Computed values

* MoWNb2 (P2/m), -1.2% biaxial strain in the (100) plane: DFT-LDA lattice parameter along the a axis 2.792 Å, b lattice parameter 4.426 Å, c 5.203 Å, density 12.21 g cm⁻³, mean NN distance 2.716 Å, smallest first-neighbour distance of tungsten 2.722 Å